Ga8PAs4Sb3 [Cm], neutral Ga vacancy (site 5 of 8), simulation box of 32 atoms
functional: r²SCAN
remark: doubtful
net spin moment of the cell: 0.124 μB
largest spin moment on one atom: 0.015 μB

RbTlI2 [R3m], Cd substitutional on Tl, site fraction 1/7
functional: LDA
net spin moment of the cell: 1 μB
largest spin moment on one atom: 0.515 μB